First-principles data

Compound  Case  Theory  Remark  Energy relative to AbA BcA stacking [meV per unit cell]  Interlayer spacing between the facing atomic planes [Å]  Electrostatic potential step (vacuum above minus below) [mV]  Interlayer shear mode of rigid layers [cm-1]  Interlayer breathing mode of rigid layers [cm-1]  Electron transfer from the lower layer to the upper [×10¹² cm⁻²]
bilayer of PtSSe (Se-Pt-S from the bottom) on H-MoTe2 in AbA CaB stacking  stacking listed bottom to top, anions in uppercase, layers strained to a common in-plane lattice constant  r²SCAN+rVV10  not checked against measurements  2.74  3.360  -794.4  14.5  24.2  2.25